First-principles data

We ran r2SCAN+rVV10 on the reaction Sn* + 4 F* + 3 H2(g) → Sn vacancy + SnH3F(g) + 3 HF(g) at a top Sn atom (originally bonded to 6 F) on (001) SnF₄ (1.65 nm² supercell) (remark: this method missed its lab check on which materials etch) and found that its overall reaction energy per atom removed is 5.66 eV.
When the gas-phase reaction In(CH₃)₃ + CH₃CH₂OH → In(CH₃CH₂O)(CH₃)₂ + CH₄ is calculated with ωB97M-V//ωB97X-D3(BJ), the reaction enthalpy at 298 K is -70.7 kJ/mol, the Gibbs energy of reaction at 100 °C and 1 bar is -57.3 kJ/mol, the Gibbs energy of reaction at 200 °C and 1 bar is -53.3 kJ/mol, the Gibbs energy of reaction at 300 °C and 1 bar is -49.2 kJ/mol and the Gibbs energy of reaction at 400 °C and 1 bar is -45.0 kJ/mol.
When the aqueous cleavage of the In-P bond of In(OH)2(H2O)-PH2 (a cluster model of InP) by acid hydrolysis with H3O⁺ (2 further explicit waters, etchant at 1 mol/L, hydrolysis) is calculated with ωB97M-V/C-PCM//B3LYP-D4 (remark: this method missed its lab check; the metal has fewer neighbors than in many solids, so may react far more easily than its film; the metal may hold too few waters; ωB97M-V's barriers on metals are below measured ones), the Gibbs energy barrier at 25 °C (largest rise from the reactants or any minimum reached first) is 96.8 kJ/mol and the log10 of the Eyring rate per bond in s⁻¹ (25 °C, 1 mol/L of etchant) is -4.2.
We ran rev-vdW-DF2 on CoH(PF₃)₄(ads) on (Co,Si)-terminated CoSi(100) with P preadsorbed at 5.1 nm⁻² (supercell area of 1.56 nm²) and found that its longest Co-P bond length within the adsorbate is 2.08 Å, its longest F-P bond length within the adsorbate is 1.58 Å and its Co-H bond length within the adsorbate is 1.50 Å.
When a Cl atom (bonded to Si of the surface) of reacted SiCl4 (split into Cl3Si (on Si) and Cl (on Si)) on clean silicon (111) surface with its 2×2 adatom–rest-atom reconstruction (areal coverage of 0.65 per square nanometer) is calculated with r2SCAN ΔSCF on r2SCAN+rVV10 geometries (remark: not checked against measurements; the real surface's full reconstruction is left out; other products may be lower), the core-level Cl 2p3/2 binding-energy shift (relative to Cl bonded to Si in gaseous SiCl4) is -3.02 eV, the initial-state part of the Cl 2p3/2 shift (relative to Cl bonded to Si in gaseous SiCl4) is -0.77 eV and the final-state (screening) part of the Cl 2p3/2 shift (relative to Cl bonded to Si in gaseous SiCl4) is -2.25 eV.
We ran HSE06 on Cd incorporated on the In sublattice in bixbyite In₂O₃ (charge 0, spin 1/2, on the In site with 6 O at a mean 2.19 Å, about C2 symmetry, nucleus: In with 6 O at 2.13 to 2.23 Å, 2.22 Å from the atom with the most spin, mean of 2 alike) (remark: the isotropic part lacks core polarization) and found that its principal ¹¹⁵In hyperfine value (smallest in size) is -63.4 MHz, its principal ¹¹⁵In hyperfine value (middle in size) is -64.6 MHz and its principal ¹¹⁵In hyperfine value (largest in size) is -65.8 MHz.
We ran r2SCAN+rVV10 on polar orthorhombic (Pca21) Hf0.75Zr0.25O2 with Sr on 6.25% of the cation sites and compensating vacancies on 3.12% of the O sites (stress-free, one quasi-random Hf23Zr7Sr2O62 cell, lowest unconstrained path found for polarization reversal in 32 formula units) (remark: not checked against measurements) and found that its switching barrier is 21.9 meV per formula unit.
We ran r2SCAN+rVV10 on the reaction AlCl3(g) + NH2* → NH(AlCl2)* + HCl(g) (exchange with a surface group; the two bonds swap partners) at a surface In atom on otherwise bare InN(101̄0) (adjacent N-H group, surface supercell of 1.61 nm²) (remark: not checked against measurements; a higher saddle may lie on the way; other bonds change too; the surface rearranged as it relaxed) and found that its activation barrier (from an intermediate) is 2.07 eV, its transition-state energy (relative to the separated reactants) is -2.29 eV, its reverse barrier (from an intermediate) is 1.93 eV and its overall barrier (largest rise from any state to a later one, desorption included) is 2.82 eV.
When the transition state for the insertion reaction NiCl₂ + SiF₂ → Ni(SiClF₂)Cl in the gas phase (on the S = 0 spin surface) is calculated with ωB97X-D3(BJ) (remark: spin-contaminated), the Ni-Cl distance (breaking bond) is 2.21 Å, the Ni-Cl Mayer bond order (breaking bond) is 0.69, the Ni-Si distance (forming bond) is 2.62 Å, the Ni-Si Mayer bond order (forming bond) is 0.33, the Si-Cl distance (forming bond) is 2.41 Å and the Si-Cl Mayer bond order (forming bond) is 0.53.
When the reaction AsH2C(CH3)3(g) + CH3* → AsHC(CH3)3* + CH4(g) (exchange with a surface group; the molecule's H atom bonds to the surface group's C atom, and the rest of the molecule stays on the surface) at a surface In atom on otherwise clean InP(111)A with the 2×2 reconstruction (adjacent P-H group, surface supercell of 1.80 nm²) is calculated with r2SCAN+rVV10, the H-C distance at the transition state (a bond that the reaction forms) is 1.50 Å, the As-H distance at the transition state (a bond that the reaction breaks) is 1.80 Å, the In-C distance at the transition state (a bond that the reaction breaks) is 2.39 Å and the lower bound on the transition state's imaginary frequency is 1141 cm-1.
We ran r2SCAN on F incorporated on the C sublattice complexed with vanadium incorporated on the Si sublattice in 4H-CSi (4H polytype, charge -1, Cs symmetry, atom: the defect's F, with 1 Si and 1 V as neighbours) and found that its single-atom (Einstein) wavenumber (stiffest axis, with all other atoms held) is 729 cm-1, its single-atom (Einstein) wavenumber (middle axis, with all other atoms held) is 252 cm-1 and its single-atom (Einstein) wavenumber (softest axis, with all other atoms held) is 175 cm-1.
When the band of the antisymmetric Ru-O stretch of O bonded to In and three Ru (2 modes per cell) at the reacting site after the step InMe3 → InMe2* + Me* on ruthenium(0001) carrying a quarter monolayer of oxygen in hcp hollows, (2×2) (1.0 nm² surface cell) is calculated with r2SCAN+rVV10 (remark: the product may have lower forms), the mean length of the stretching bonds is 2.076 Å and the Cartesian force constant between the bond's two atoms (along the bond) is 6.8 eV/Å².